We ran r2SCAN+DMFT at 600 K with a fixed double counting on Sr2CoN in I4/mcm (double counting: fixed, bands: r2scan, kelvin: 600) and found that its magnetic-ion share of the DMFT DOS at the gap edge where that share is smaller (0 if gapless or if a wide band sets the gap) is 0.00 %.